- TiV₂Ga₃ (Cmmm), under uniaxial strain of +1.2% in the [010] direction: HSE06 (remark: without LO-TO splitting) maximum zone-center phonon frequency (no LO-TO splitting) 324 cm^-1
- NiAuCu₂Sn₈ (I4/mmm): PBEsol (remark: without LO-TO splitting) maximum zone-center phonon frequency (no LO-TO splitting) 160 cm^-1
- Ti₂TaCu₃ (Pmmm): HSE06 (remark: doubtful: it relaxed to a cell whose proportions differ from the given one's by over 8%; without LO-TO splitting) maximum zone-center phonon frequency (no LO-TO splitting) 242 cm^-1
- Ga2SeTe2 (Imm2): r2SCAN (remark: without LO-TO splitting) maximum zone-center phonon frequency (no LO-TO splitting) 265 cm^-1
- WSe3 (Pm-3m), +2.4% biaxial strain in the (001) plane: r2SCAN (remark: doubtful: the k-mesh, or the interpolation on it, may be too coarse; without LO-TO splitting) maximum zone-center phonon frequency (no LO-TO splitting) 235 cm^-1
- TiAl3-type Pd₃In (I4/mmm), under uniaxial strain of +0.75% in the [110] direction: PET-OMat-S (machine-learned potential) (remark: without LO-TO splitting) maximum zone-center phonon frequency (no LO-TO splitting) 190 cm^-1
- MoRhNi (P6₃/mmc): PET-OMat-S (machine-learned potential) (remark: without LO-TO splitting) maximum zone-center phonon frequency (no LO-TO splitting) 244 cm^-1
- MoPt2-type VPt₂, under biaxial strain of +1% in the (001) plane: MEAM (force field) (remark: without LO-TO splitting) maximum zone-center phonon frequency (no LO-TO splitting) 306 cm^-1
- Mg₃ZnTe₄ (P4̄3m): PET-OMat-S+D3(BJ) (machine-learned potential) (remark: without LO-TO splitting) maximum zone-center phonon frequency (no LO-TO splitting) 279 cm^-1
- GaAl₂As₃ (C222): r2SCAN (remark: without LO-TO splitting) maximum zone-center phonon frequency (no LO-TO splitting) 386 cm^-1
- Ir5Ni (P4/mmm), -2% biaxial strain in the (110) plane: SevenNet-0 (machine-learned potential) (remark: without LO-TO splitting) maximum zone-center phonon frequency (no LO-TO splitting) 169 cm^-1
- Ca₆ZrO₈ (Fm3̄m): PBEsol (remark: without LO-TO splitting) maximum zone-center phonon frequency (no LO-TO splitting) 598 cm^-1